DFT results

Au9Cd3SnPb2 (R3, No. 146); revPBE (remark: doubtful: the cell and its end members may not have kept one structure); energy of mixing from Au3CdPb and Au3CdSn in the P3m1 structure: -0.503 meV/atom